Calculated properties

Task: estimate the WC result for MnPtPdNi (Pmmm) (lattice fixed to that of MnCoPdNi).
Answer: density of states within about 0.2 eV of the Fermi level 0.919 states/eV per atom, mean Fermi velocity 3.071 10⁵ m/s, spin polarisation near the Fermi level 13.01 % and largest spin moment on one atom 3.373 μB

Task: estimate the PBE+D3(BJ) result for In₂Ga₂P₃Sb (Pm) (remark: doubtful: it includes the strain energy of another functional's geometry).
Answer: energy of formation -0.2 eV per atom

Task: estimate the PBE+D3(BJ) result for AlB₇N₈ (Imm2) (at p = 3 GPa).
Answer: computed band gap 2.4 eV

Task: estimate the GLLB-SC result for an ultrathin sheet of Bi₂Te₂S.
Answer: mean electron mass 0.12 electron masses

Task: estimate the GGA-PBE result for Fe₃AlO₆ (R3) (uniaxial strain ε = -0.8% along [0001]) (remark: doubtful).
Answer: mean electron mass 4.63 electron masses

Task: estimate the PBE+D3(BJ) result for MoTaS₂Se₂ (P3m1).
Answer: computed band gap 0.0 eV

Q: What does GGA-PBEsol give for an ultrathin sheet of BiSbTe₃?
A: The ionization potential is 5.2 eV.

Task: estimate the HSE06@PBE result for ordered ZnS₀.₅Se₀.₅ (P4̄m2).
Answer: computed band gap 2.8 eV